{"formula": "Al1 N1", "case": "complex formed by boron on the aluminum site and oxygen on the nitrogen site (BAl–ON), charge 0, spin 1/2, about Cs symmetry, nucleus: Al with 4 N at 1.89 to 1.92 Å, 3.11 Å from the atom with the most spin, mean of 2 alike", "xc": "PBEsol on HSE06 geometries", "remark": "the isotropic part lacks core polarization", "isotropic ²⁷Al hyperfine coupling a [MHz]": 26.7, "axial ²⁷Al hyperfine coupling b (A∥ = a + 2b) [MHz]": 1.48}